SevenNet-l3i5 (machine-learned potential) run on Ti2Nb2MoNi (#99), +3% biaxial strain in the (110) plane finished: elastic strain energy = 9.638 meV per atom, half-trace of the in-plane stress tensor (compression negative) = 2.911 GPa
PBEsol run on Mg2LaAs2 (#164), +3% biaxial strain in the (0001) plane (remark: doubtful) finished: elastic strain energy = 13.44 meV per atom
MACE-MPA-0 (machine-learned potential) run on Co2PdSiO4 (#42), +1.5% biaxial strain in the (001) plane finished: elastic strain energy = 1.972 meV per atom, half-trace of the in-plane stress tensor (compression negative) = 1.660 GPa
r2SCAN run on NbW2Mo4 (#12), -1.6% uniaxial strain along [001] (remark: doubtful) finished: elastic strain energy = 4.117 meV per atom
PET-OMAD-S (machine-learned potential) run on SrN6 (#11), +0.5% uniaxial strain along [100] finished: elastic strain energy = 0.075 meV per atom, longitudinal stress in uniaxial tension (+) or compression (−) = 0.346 GPa
MACE-MPA-0 (machine-learned potential) run on Ca2PdAu3In2 (#156), -1% biaxial strain in the (0001) plane finished: elastic strain energy = 1.740 meV per atom, half-trace of the in-plane stress tensor (compression negative) = -1.251 GPa
Tersoff (force field) run on C3Si (#51), +1.5% biaxial strain in the (001) plane (remark: doubtful: it relaxed to a cell whose proportions differ from the given one's by over 8%) finished: elastic strain energy = 54.35 meV per atom, half-trace of the in-plane stress tensor (compression negative) = 43.03 GPa
r2SCAN run on stannite Cu2ZnSiTe4 (I-42m), +0.8% biaxial strain in the (001) plane finished: elastic strain energy = 0.870 meV per atom, half-trace of the in-plane stress tensor (compression negative) = 0.590 GPa
PET-OMat-S (machine-learned potential) run on Mn2CoInN (#123), +2% biaxial strain in the (001) plane, other dimensions held finished: elastic strain energy = 4.665 meV per atom, half-trace of the in-plane stress tensor (compression negative) = 2.780 GPa
vdW-DF3-opt2 run on Sr3Hg2P4 (#12), +3% biaxial strain in the (010) plane finished: elastic strain energy = 12.70 meV per atom, half-trace of the in-plane stress tensor (compression negative) = 2.733 GPa
SevenNet-0 (machine-learned potential) run on Ca2BiNbO6 (#12), -2% uniaxial strain along [010] finished: elastic strain energy = 2.515 meV per atom, longitudinal stress in uniaxial tension (+) or compression (−) = -2.793 GPa
r2SCAN run on BaScAuTe3 (#63), -2.4% biaxial strain in the (001) plane finished: elastic strain energy = 11.26 meV per atom, half-trace of the in-plane stress tensor (compression negative) = -2.576 GPa
r2SCAN run on La2Pd4Al3Si (#115), +1.6% biaxial strain in the (100) plane finished: elastic strain energy = 4.795 meV per atom, half-trace of the in-plane stress tensor (compression negative) = 2.587 GPa
TPSS run on cesium silver bismuth bromide double perovskite, +3% biaxial strain in the (111) plane, other dimensions held finished: elastic strain energy = 8.054 meV per atom, half-trace of the in-plane stress tensor (compression negative) = 1.093 GPa
SevenNet-0 (machine-learned potential) run on Mo2Co (#140), -2.25% uniaxial strain along [110], other dimensions held finished: elastic strain energy = 7.265 meV per atom, longitudinal stress in uniaxial tension (+) or compression (−) = -7.704 GPa
r2SCAN run on Ga2S2Te (#109), -0.5% uniaxial strain along [100] finished: elastic strain energy = 0.168 meV per atom, longitudinal stress in uniaxial tension (+) or compression (−) = -0.310 GPa
PBEsol run on Ga2Al6N6AsP (#8), +2% uniaxial strain along [100] finished: elastic strain energy = 3.948 meV per atom, longitudinal stress in uniaxial tension (+) or compression (−) = 4.985 GPa
r2SCAN run on Li4HF3 (#221), +0.75% uniaxial strain along [111] finished: elastic strain energy = 0.101 meV per atom, longitudinal stress in uniaxial tension (+) or compression (−) = 1.276 GPa
GFN1-xTB (tight binding) run on TiPt8 (#139), -3% uniaxial strain along [110] finished: elastic strain energy = 3.071 meV per atom, longitudinal stress in uniaxial tension (+) or compression (−) = -1.948 GPa
SevenNet-l3i5 (machine-learned potential) run on TiCoSi (#62), -0.8% biaxial strain in the (001) plane finished: elastic strain energy = 1.208 meV per atom, half-trace of the in-plane stress tensor (compression negative) = -1.873 GPa
MACE-MPA-0+D3(BJ) (machine-learned potential) run on Ca2Ti2SnO8 (#12), +3% uniaxial strain along [001] finished: elastic strain energy = 6.167 meV per atom, longitudinal stress in uniaxial tension (+) or compression (−) = 5.123 GPa
SevenNet-l3i5 (machine-learned potential) run on CoPd (#51), +3% biaxial strain in the (001) plane, other dimensions held finished: elastic strain energy = 27.21 meV per atom, half-trace of the in-plane stress tensor (compression negative) = 10.06 GPa
r²SCAN+D3(BJ) run on C2I4O2Pt2 (#15), +0.8% biaxial strain in the (010) plane finished: elastic strain energy = 0.141 meV per atom, half-trace of the in-plane stress tensor (compression negative) = 0.095 GPa
PBEsol run on Pb3SnS2Se2 (Pmm2), +0.5% uniaxial strain along [100] finished: elastic strain energy = 0.124 meV per atom, longitudinal stress in uniaxial tension (+) or compression (−) = 0.309 GPa